At the r²SCAN level, neutral V_{N} in Ta5MoN6 [No. 174] (simulation box of 36 atoms) shows a mean outward NN displacement Δr around the defect of -0.042 Å and a maximum host-atom displacement of 0.170 Å.
According to r²SCAN, neutral V_{La} (10-fold site) in La5Pd5Zn2 [No. 12] (simulation box of 36 atoms) has a mean outward NN displacement Δr around the defect of -0.647 Å and a maximum host-atom displacement of 2.215 Å.
At the r²SCAN level, neutral V_{P} (next to 1 Pd and 3 Si) in PdSi2P3 [No. 44] (simulation box of 30 atoms) shows a mean outward NN displacement Δr around the defect of -0.216 Å and a maximum host-atom displacement of 0.713 Å.
At the r²SCAN level, neutral V_{Ge} in Ir3Ge [No. 140] (simulation box of 32 atoms) shows a mean outward NN displacement Δr around the defect of -0.058 Å and a maximum host-atom displacement of 0.077 Å.
At the r²SCAN level, a neutral K vacancy (6-fold site) in K4CdBr6 [R-3c] (44-atom cell) shows a mean outward NN displacement Δr around the defect of 0.026 Å and a maximum host-atom displacement of 0.103 Å.
At the r²SCAN level, neutral Zn_{Hf} (site 1 of 2) in Hf4AuZnC2 [No. 187] (simulation box of 32 atoms) shows a mean outward NN displacement Δr around the defect of 0.060 Å and a maximum host-atom displacement of 0.141 Å.
According to r²SCAN, neutral V_{Mg} (next to 1 Au, 5 La, 4 Mg and 2 Ni) in Mg4La2NiAu [No. 38] (simulation box of 32 atoms) has a mean outward NN displacement Δr around the defect of -0.009 Å and a maximum host-atom displacement of 0.171 Å.
At the r²SCAN level, neutral V_{In} (site 2 of 4) in ordered In0.8Al0.2N [No. 8] (simulation box of 30 atoms) shows a mean outward NN displacement Δr around the defect of 0.181 Å and a maximum host-atom displacement of 0.246 Å.
At the r²SCAN level, a neutral Ti vacancy (site 1 of 2) in Ti4CuGaN2 [P-6m2] (32-atom cell) shows a mean outward NN displacement Δr around the defect of 0.085 Å and a maximum host-atom displacement of 0.133 Å.
According to r²SCAN, neutral Co_{Rh} (site 1 of 2) in Ru2Rh3CoAl6 [No. 139] (simulation box of 24 atoms) has a mean outward NN displacement Δr around the defect of -0.036 Å and a maximum host-atom displacement of 0.041 Å.
According to r²SCAN, neutral V_{Cr} (8-fold site) in Mo4Cr5 [No. 139] (simulation box of 27 atoms) has a mean outward NN displacement Δr around the defect of 0.040 Å and a maximum host-atom displacement of 0.043 Å.
According to r²SCAN, a neutral Ti vacancy (13-fold site) in Ti6NiAl2 [P-62m] (27-atom cell) has a mean outward NN displacement Δr around the defect of -0.005 Å and a maximum host-atom displacement of 0.167 Å.
According to HSE, neutral V_{Te} (site 2 of 3) in Pb3Zn2S2Te3 [No. 8] (simulation box of 30 atoms) has a mean outward NN displacement Δr around the defect of -0.562 Å and a maximum host-atom displacement of 0.808 Å.
At the r²SCAN level, neutral Ga_{Zr} (site 3 of 4) in Zr8Ga4CN3 [No. 164] (simulation box of 48 atoms) shows a mean outward NN displacement Δr around the defect of 0.146 Å and a maximum host-atom displacement of 0.399 Å.
At the r²SCAN level, neutral Mo_{Ta} in ordered Ta0.5Nb0.5Mo2P3 [No. 187] (simulation box of 48 atoms) shows a mean outward NN displacement Δr around the defect of -0.029 Å and a maximum host-atom displacement of 0.030 Å.
According to GGA-PBEsol, neutral V_{Rb} in ordered Rb0.5K0.5SbS2 [No. 5] (simulation box of 32 atoms) has a mean outward NN displacement Δr around the defect of 0.018 Å and a maximum host-atom displacement of 0.212 Å.